DFT results

r²SCAN run on rhombohedral LaAlO3 [R-3c], Hf on Al's site next to Mg on Al's site, charge 0 finished: 3-atom average of the La net atomic charge (Bader) at 4.6 Å from the defect center = 2.14 e